Computed values

## HgKO9P3 [P2_12_12_1]
r²SCANh results
net moment: 0.0 μB per atom

## B4GdTa [P6/mmm]
r2SCAN results
volume: 10 Å³ per atom

## C4Nb4Ta [I4/m], (001) surface plane
r²SCAN+rVV10 results
surface energy: 2.2 J/m²

## AlCY [Cmcm]
optB86b-vdW results
net moment: 0.0 μB per atom

## Sb5Se [Cm], (111) surface plane
r2SCAN results
remark: perhaps lowered by a distortion
surface energy: 0.2 J/m²

## Ca3In4Y [P4/mmm]
r2SCAN results
volume: 28 Å³ per atom

## AgMg2GaTe4 [I-42m]
strained cells' stresses (r²SCAN) results
longitudinal modulus, as AMSET was given it: 61 GPa

## AuSeY2 [Cmcm]
r2SCAN results
density: 7.80 g/cm³
energy above competing phases: 4 meV/atom
cohesive energy: 5.05 eV/atom
states at Fermi level: 0.47 per eV per atom